Simulation summary

Ti₂Ge (Pnma, #62) by DFT-r2SCAN => states at the Fermi level 0.63 per eV per atom
VCuAl₂ (P4/mmm, #123) by DFT-r2SCAN => states at the Fermi level 0.33 per eV per atom
HfPd₄Pt₃ (Immm, #71) by DFT-r2SCAN => states at the Fermi level 0.68 per eV per atom
Ba2Au3Ga (Pmm2) by DFT-r2SCAN => states at the Fermi level 0.55 per eV per atom
La₅RhIn₂ (Pbam, #55) by DFT-r2SCAN => states at the Fermi level 0.94 per eV per atom
CaRhBi (Pnma, #62) by DFT-r2SCAN => states at the Fermi level 0.51 per eV per atom
Sc₂Pd₄ZnSn (R3̄m, #166) by DFT-r2SCAN => states at the Fermi level 0.34 per eV per atom
Sr₃Pt₂Ge₄ (C2/m, #12) by DFT-r2SCAN => states at the Fermi level 0.31 per eV per atom
MgZn (Cmmm) by DFT-r2SCAN => states at the Fermi level 0.31 per eV per atom
Sc2MnSi2 (P4/mbm) by DFT-r2SCAN => states at the Fermi level 0.42 per eV per atom
LaIr₃Al₅ (Pnma, #62) by DFT-r2SCAN => states at the Fermi level 0.42 per eV per atom
TiZnGaAl (Pmmm) by DFT-r2SCAN => states at the Fermi level 0.28 per eV per atom
A15 V₃Rh by DFT-r2SCAN => states at the Fermi level 0.50 per eV per atom
Y₈IrAg₂ (C2/m, #12) by DFT-r2SCAN => states at the Fermi level 0.65 per eV per atom
CaMg₃Cu₂ (P6/mmm, #191) by DFT-r2SCAN => states at the Fermi level 0.46 per eV per atom
Co3Ta2S8 (Pbam) by DFT-r2SCAN => states at the Fermi level 0.21 per eV per atom
Ni₈AlSi₂ (Immm, #71) by DFT-r2SCAN => states at the Fermi level 0.46 per eV per atom
HfPd₆Zn₅ (Cmmm, #65) by DFT-r2SCAN => states at the Fermi level 0.25 per eV per atom
Nb6WFe (I4/mmm) by DFT-r2SCAN => states at the Fermi level 0.75 per eV per atom
TaCuAu (P6̄m2, #187) by DFT-r2SCAN => states at the Fermi level 0.30 per eV per atom
Li₄Cu₃MnO₈ (R3̄m, #166) by r²SCAN+U => states at the Fermi level 0.26 per eV per atom
TaMn₃Rh₄ (P4/mmm, #123) by DFT-r2SCAN => states at the Fermi level 0.21 per eV per atom
BaTa₄O₆ (P4/mmm, #123) by DFT-r2SCAN => states at the Fermi level 0.17 per eV per atom
Ni2GaSe3 (Cc) by DFT-r2SCAN => states at the Fermi level 0.11 per eV per atom
Sc4RhPt2 (R-3m) by DFT-r2SCAN => states at the Fermi level 0.37 per eV per atom
V₉Cr₃B₈ (P2/m, #10) by DFT-r2SCAN => states at the Fermi level 0.33 per eV per atom
Sc₂BiSe (R3̄m, #166) by DFT-r2SCAN => states at the Fermi level 0.52 per eV per atom
Sc₅Ga₂Ge₂ (Cmce, #64) by DFT-r2SCAN => states at the Fermi level 0.45 per eV per atom
NbNi₄Ge₂ (P4₂/mnm, #136) by DFT-r2SCAN => states at the Fermi level 0.77 per eV per atom
Sc6Ni5Al (Cmmm) by DFT-r2SCAN => states at the Fermi level 0.70 per eV per atom
ordered SnTe₀.₂S₀.₈ (C2/m, #12) by r²SCAN+rVV10 => states at the Fermi level 0.003 per eV per atom
V₂Pd₄Au₃ (C2/m, #12) by DFT-r2SCAN => states at the Fermi level 0.63 per eV per atom